HSE06 on r²SCAN+rVV10 geometries gives tetragonal (P42/nmc) ZrO2 co-doped with Y on 6.25% and Si on 3.12% of the cation sites, with compensating vacancies on 1.56% of the O sites (zero external stress, random alloy modelled by one Zr29Y2SiO63 SQS) (remark: not checked against measurements) a highest occupied level relative to that of the polar Pca2_1 phase, aligned at the anions of -0.17 eV and a ΔEC relative to the polar Pca21 phase (aligned at the anions) of 0.35 eV.
HSE06 on r²SCAN+rVV10 geometries predicts that ZrO2:Gd,Si (antipolar Pbca, Gd = 6.25% of cations, Si = 3.12% of cations, compensating V_O = 1.56% of O sites) (zero external stress, random alloy modelled by one Zr29Gd2SiO63 SQS) (remark: not checked against measurements; 4f levels left out) has a highest occupied level relative to that of the polar Pca2_1 phase, aligned at the anions of -0.12 eV and a ΔEC relative to the polar Pca21 phase (aligned at the anions) of 0.02 eV.
HSE06 on r²SCAN+rVV10 geometries predicts that P42/nmc tetragonal ZrO2, Ni on 3.12% of cation sites, compensating O vacancies on 1.56% of O sites (zero external stress, random alloy modelled by one Zr31NiO63 SQS) (remark: not checked against measurements) has a highest occupied level relative to that of the polar Pca2_1 phase, aligned at the anions of -0.09 eV and a ΔEC relative to the polar Pca21 phase (aligned at the anions) of 0.41 eV.
HSE06 on r²SCAN+rVV10 geometries predicts that non-polar orthorhombic (Pbcn) HfO2 with Ta on 12.5% of the cation sites and N on 6.25% of the anion sites (stress-free, one quasi-random Hf28Ta4O60N4 cell) (remark: not checked against measurements) has a highest occupied level relative to that of the polar Pca2_1 phase, aligned at the anions of -0.23 eV and a ΔEC relative to the polar Pca21 phase (aligned at the anions) of 0.27 eV.
HSE06 on r²SCAN+rVV10 geometries gives Ce-doped tetragonal ZrO2 (P42/nmc, 12.5% cation substitution) with dopants sequentially filling adjacent cation planes perpendicular to the a axis of the polar phase (Zr28Ce4O64 supercell, cell shape and volume relaxed to zero stress) (remark: not checked against measurements) a highest occupied level relative to that of the polar Pca2_1 phase, aligned at the anions of -0.09 eV and a ΔEC relative to the polar Pca21 phase (aligned at the anions) of 0.16 eV.
HSE06 on r²SCAN+rVV10 geometries predicts that P42/nmc tetragonal HfO2, Mg on 6.25% of cation sites, compensating O vacancies on 3.12% of O sites (zero external stress, random alloy modelled by one Hf30Mg2O62 SQS) (remark: not checked against measurements; the tetragonal cell is distorted, and is tetragonal only on average) has a highest occupied level relative to that of the polar Pca2_1 phase, aligned at the anions of -0.11 eV and a ΔEC relative to the polar Pca21 phase (aligned at the anions) of 0.49 eV.
HSE06 on r²SCAN+rVV10 geometries gives P42/nmc ZrO2 containing 3.12 cation% Ge and non-compensating O vacancies on 1.56% of the O sublattice (zero external stress, random alloy modelled by one Zr31GeO63 SQS) (remark: not checked against measurements) a highest occupied level relative to that of the polar Pca2_1 phase, aligned at the anions of 0.21 eV and a ΔEC relative to the polar Pca21 phase (aligned at the anions) of 0.44 eV.
HSE06 on r²SCAN+rVV10 geometries predicts that P21/c Hf0.5Zr0.5O2 with 6.25% of the cations replaced by Co, charge-balanced by O vacancies at 3.12% site concentration (zero external stress, random alloy modelled by one Hf15Zr15Co2O62 SQS) (remark: not checked against measurements) has a highest occupied level relative to that of the polar Pca2_1 phase, aligned at the anions of -0.27 eV and a ΔEC relative to the polar Pca21 phase (aligned at the anions) of 0.02 eV.
HSE06 on r²SCAN+rVV10 geometries gives non-polar orthorhombic (Pbcn) HfO2 with Sc on 6.25% of the cation sites and Nb on 6.25% of the cation sites (stress-free, one quasi-random Hf28Sc2Nb2O64 cell) (remark: not checked against measurements) a highest occupied level relative to that of the polar Pca2_1 phase, aligned at the anions of -0.37 eV and a ΔEC relative to the polar Pca21 phase (aligned at the anions) of 0.13 eV.
HSE06 on r²SCAN+rVV10 geometries predicts that P42/nmc tetragonal Hf0.5Zr0.5O2, Nd on 12.5% of cation sites, compensating O vacancies on 3.12% of O sites (zero external stress, random alloy modelled by one Hf14Zr14Nd4O62 SQS) (remark: not checked against measurements; 4f levels left out) has a highest occupied level relative to that of the polar Pca2_1 phase, aligned at the anions of 0.00 eV and a ΔEC relative to the polar Pca21 phase (aligned at the anions) of 0.35 eV.
HSE06 on r²SCAN+rVV10 geometries gives P21/c Hf0.5Zr0.5O2 with 18.8% of the cations replaced by Y, charge-balanced by O vacancies at 4.69% site concentration (zero external stress, random alloy modelled by one Hf13Zr13Y6O61 SQS) (remark: not checked against measurements; the polar phase is strongly distorted; a more distorted form of the stress-free polar phase is lower) a highest occupied level relative to that of the polar Pca2_1 phase, aligned at the anions of -0.07 eV and a ΔEC relative to the polar Pca21 phase (aligned at the anions) of -0.21 eV.
HSE06 on r²SCAN+rVV10 geometries predicts that antipolar orthorhombic (Pbca) HfO2 with La on 12.5% of the cation sites and Ta on 12.5% of the cation sites (stress-free, one quasi-random Hf24La4Ta4O64 cell) (remark: not checked against measurements; the polar phase is strongly distorted) has a highest occupied level relative to that of the polar Pca2_1 phase, aligned at the anions of 0.15 eV and a ΔEC relative to the polar Pca21 phase (aligned at the anions) of -0.36 eV.
HSE06 on r²SCAN+rVV10 geometries predicts that P21/c Hf0.5Zr0.5O2 with 18.8% of the cations replaced by Sn (zero external stress, random alloy modelled by one Hf13Zr13Sn6O64 SQS) (remark: not checked against measurements) has a highest occupied level relative to that of the polar Pca2_1 phase, aligned at the anions of 0.08 eV and a ΔEC relative to the polar Pca21 phase (aligned at the anions) of -0.11 eV.
HSE06 on r²SCAN+rVV10 geometries predicts that Hf0.5Zr0.5O2:Al,Si (antipolar Pbca, Al = 12.5% of cations, Si = 6.25% of cations, compensating V_O = 3.12% of O sites) (zero external stress, random alloy modelled by one Hf13Zr13Al4Si2O62 SQS) (remark: not checked against measurements; the polar phase is strongly distorted) has a highest occupied level relative to that of the polar Pca2_1 phase, aligned at the anions of -0.09 eV and a ΔEC relative to the polar Pca21 phase (aligned at the anions) of 0.50 eV.
HSE06 on r²SCAN+rVV10 geometries gives P21/c HfO2 with 6.25% of the cations replaced by Cd, charge-balanced by O vacancies at 3.12% site concentration (zero external stress, random alloy modelled by one Hf30Cd2O62 SQS) (remark: not checked against measurements) a highest occupied level relative to that of the polar Pca2_1 phase, aligned at the anions of 0.02 eV and a ΔEC relative to the polar Pca21 phase (aligned at the anions) of 0.15 eV.
HSE06 on r²SCAN+rVV10 geometries predicts that Y-Ta co-doped Pbcn HfO2 (12.5 cat.% Y, 12.5 cat.% Ta) (zero external stress, random alloy modelled by one Hf24Y4Ta4O64 SQS) (remark: not checked against measurements) has a highest occupied level relative to that of the polar Pca2_1 phase, aligned at the anions of -0.34 eV and a ΔEC relative to the polar Pca21 phase (aligned at the anions) of 0.28 eV.